r²SCAN gives PtCu3 (Pm-3m) (+1.5% biaxial strain in the (111) plane, other dimensions held) a basal-plane resistivity scaling figure of merit (ρ_0λ) of 9.486 10⁻¹⁶ Ω m², a c-axis resistivity scaling figure of merit (ρ_0λ) of 8.079 10⁻¹⁶ Ω m², a ΔE vs. the undeformed cell of 7.171 meV atom⁻¹ and a mean in-plane stress σ_∥ (positive = tensile) of 5.891 GPa.

LDA predicts that epsilon-ZrH2 (I4/mmm) (at 16 GPa) has a basal-plane resistivity scaling figure of merit (ρ_0λ) of 19.23 10⁻¹⁶ Ω m² and a c-axis resistivity scaling figure of merit (ρ_0λ) of 17.15 10⁻¹⁶ Ω m².

GGA-PBEsol predicts that Al₂RhTi (P4/mmm, tetragonal) (in the TiAgAl₂ lattice) has a basal-plane resistivity scaling figure of merit (ρ_0λ) of 9.538 10⁻¹⁶ Ω m² and a c-axis resistivity scaling figure of merit (ρ_0λ) of 18.31 10⁻¹⁶ Ω m².

GGA-PBEsol gives AgCuIrRu (P4mm, tetragonal) a basal-plane resistivity scaling figure of merit (ρ_0λ) of 8.192 10⁻¹⁶ Ω m², a c-axis resistivity scaling figure of merit (ρ_0λ) of 16.64 10⁻¹⁶ Ω m², a Voigt-Reuss-Hill Poisson ratio ν_VRH of 0.289, a longitudinal acoustic velocity (polycrystalline average) of 5.063 km s⁻¹, a transverse wave speed c_T in a polycrystalline solid of 2.759 km s⁻¹ and a θ_D^el of 381.0 K.

GGA-PBEsol predicts that α-Ti ((0001) in-plane biaxial strain of -1.6%) has a basal-plane resistivity scaling figure of merit (ρ_0λ) of 13.02 10⁻¹⁶ Ω m², a c-axis resistivity scaling figure of merit (ρ_0λ) of 9.481 10⁻¹⁶ Ω m², a ΔE vs. the undeformed cell of 5.642 meV atom⁻¹ and a mean in-plane stress σ_∥ (positive = tensile) of -3.321 GPa.

GGA-PBEsol gives hcp Zn a basal-plane resistivity scaling figure of merit (ρ_0λ) of 11.41 10⁻¹⁶ Ω m² and a c-axis resistivity scaling figure of merit (ρ_0λ) of 7.029 10⁻¹⁶ Ω m².

r²SCAN gives NbTaC (P3m1, trigonal) a basal-plane resistivity scaling figure of merit (ρ_0λ) of 25.77 10⁻¹⁶ Ω m², a c-axis resistivity scaling figure of merit (ρ_0λ) of 21.15 10⁻¹⁶ Ω m², a Voigt-Reuss-Hill Poisson ratio ν_VRH of 0.274, a longitudinal acoustic velocity (polycrystalline average) of 6.167 km s⁻¹, a transverse wave speed c_T in a polycrystalline solid of 3.438 km s⁻¹ and a θ_D^el of 473.4 K.

GGA-PBEsol gives NbW₂CN₂ (P3m1, trigonal) a basal-plane resistivity scaling figure of merit (ρ_0λ) of 12.01 10⁻¹⁶ Ω m², a c-axis resistivity scaling figure of merit (ρ_0λ) of 15.67 10⁻¹⁶ Ω m², a Voigt-Reuss-Hill Poisson ratio ν_VRH of 0.253, a longitudinal acoustic velocity (polycrystalline average) of 7.083 km s⁻¹, a transverse wave speed c_T in a polycrystalline solid of 4.072 km s⁻¹ and a θ_D^el of 617.5 K.

GGA-PBEsol gives NbP (P6̄m2, hexagonal) a basal-plane resistivity scaling figure of merit (ρ_0λ) of 45.34 10⁻¹⁶ Ω m² and a c-axis resistivity scaling figure of merit (ρ_0λ) of 30.47 10⁻¹⁶ Ω m².

r²SCAN gives kotulskite (PdTe) ((0001) in-plane biaxial strain of -1.5%) a basal-plane resistivity scaling figure of merit (ρ_0λ) of 14.25 10⁻¹⁶ Ω m², a c-axis resistivity scaling figure of merit (ρ_0λ) of 7.246 10⁻¹⁶ Ω m², a ΔE vs. the undeformed cell of 4.689 meV atom⁻¹ and a mean in-plane stress σ_∥ (positive = tensile) of -2.281 GPa.

r²SCAN gives Al₂AgTi (I4̄m2, tetragonal) a basal-plane resistivity scaling figure of merit (ρ_0λ) of 11.50 10⁻¹⁶ Ω m² and a c-axis resistivity scaling figure of merit (ρ_0λ) of 7.193 10⁻¹⁶ Ω m².

GGA-PBEsol gives Ta (Im3̄m, cubic) ((001) in-plane biaxial strain of +0.5%) a basal-plane resistivity scaling figure of merit (ρ_0λ) of 4.186 10⁻¹⁶ Ω m², a c-axis resistivity scaling figure of merit (ρ_0λ) of 4.090 10⁻¹⁶ Ω m², a ΔE vs. the undeformed cell of 0.732 meV atom⁻¹ and a mean in-plane stress σ_∥ (positive = tensile) of 1.285 GPa.

GGA-PBEsol predicts that hcp Li (P63/mmc) (+3% uniaxial strain along [0001], other dimensions held) has a basal-plane resistivity scaling figure of merit (ρ_0λ) of 9.360 10⁻¹⁶ Ω m² and a c-axis resistivity scaling figure of merit (ρ_0λ) of 10.77 10⁻¹⁶ Ω m².

GGA-PBEsol gives WTiC (I4̄m2, tetragonal) a basal-plane resistivity scaling figure of merit (ρ_0λ) of 14.49 10⁻¹⁶ Ω m², a c-axis resistivity scaling figure of merit (ρ_0λ) of 16.54 10⁻¹⁶ Ω m², a Voigt-Reuss-Hill Poisson ratio ν_VRH of 0.297, a longitudinal acoustic velocity (polycrystalline average) of 5.930 km s⁻¹, a transverse wave speed c_T in a polycrystalline solid of 3.184 km s⁻¹ and a θ_D^el of 454.5 K.

r²SCAN predicts that MoTa₃C₂ (P3m1, trigonal) has a basal-plane resistivity scaling figure of merit (ρ_0λ) of 18.43 10⁻¹⁶ Ω m², a c-axis resistivity scaling figure of merit (ρ_0λ) of 16.24 10⁻¹⁶ Ω m², a Voigt-Reuss-Hill Poisson ratio ν_VRH of 0.274, a longitudinal acoustic velocity (polycrystalline average) of 5.859 km s⁻¹, a transverse wave speed c_T in a polycrystalline solid of 3.268 km s⁻¹ and a θ_D^el of 455.4 K.

PBE+D3 predicts that B1 LaSb ((001) in-plane biaxial strain of -3%, no out-of-plane cell relaxation) has a basal-plane resistivity scaling figure of merit (ρ_0λ) of 77.99 10⁻¹⁶ Ω m² and a c-axis resistivity scaling figure of merit (ρ_0λ) of 84.54 10⁻¹⁶ Ω m².

r²SCAN gives YGa2 (P6/mmm) a basal-plane resistivity scaling figure of merit (ρ_0λ) of 14.19 10⁻¹⁶ Ω m² and a c-axis resistivity scaling figure of merit (ρ_0λ) of 18.15 10⁻¹⁶ Ω m².

GGA-PBEsol gives Ti₂CN (R3̄m, rhombohedral) a basal-plane resistivity scaling figure of merit (ρ_0λ) of 8.458 10⁻¹⁶ Ω m² and a c-axis resistivity scaling figure of merit (ρ_0λ) of 8.899 10⁻¹⁶ Ω m².

GGA-PBE predicts that L10 AuCu (P4/mmm) has a basal-plane resistivity scaling figure of merit (ρ_0λ) of 7.763 10⁻¹⁶ Ω m² and a c-axis resistivity scaling figure of merit (ρ_0λ) of 9.097 10⁻¹⁶ Ω m².

r²SCAN gives B2 AgSc (Pm3̄m, cubic) (+1% strain applied along the [001] axis) a basal-plane resistivity scaling figure of merit (ρ_0λ) of 10.28 10⁻¹⁶ Ω m², a c-axis resistivity scaling figure of merit (ρ_0λ) of 9.872 10⁻¹⁶ Ω m², a ΔE vs. the undeformed cell of 0.375 meV atom⁻¹ and a longitudinal stress in uniaxial tension (+) or compression (−) of 0.638 GPa.

GGA-PBEsol gives Sn₂CuNi (P3̄m1, trigonal) a basal-plane resistivity scaling figure of merit (ρ_0λ) of 8.470 10⁻¹⁶ Ω m² and a c-axis resistivity scaling figure of merit (ρ_0λ) of 12.07 10⁻¹⁶ Ω m².

r²SCAN gives TaVC₂ (P6̄m2, hexagonal) a basal-plane resistivity scaling figure of merit (ρ_0λ) of 11.35 10⁻¹⁶ Ω m² and a c-axis resistivity scaling figure of merit (ρ_0λ) of 5.853 10⁻¹⁶ Ω m².

GGA-PBEsol gives CoNiSi₂ (P4/mmm, tetragonal) (in the RuCoSi₂ lattice) a basal-plane resistivity scaling figure of merit (ρ_0λ) of 7.871 10⁻¹⁶ Ω m² and a c-axis resistivity scaling figure of merit (ρ_0λ) of 9.951 10⁻¹⁶ Ω m².

r²SCAN predicts that MoW₂ (P3̄m1, trigonal) has a basal-plane resistivity scaling figure of merit (ρ_0λ) of 7.846 10⁻¹⁶ Ω m² and a c-axis resistivity scaling figure of merit (ρ_0λ) of 7.669 10⁻¹⁶ Ω m².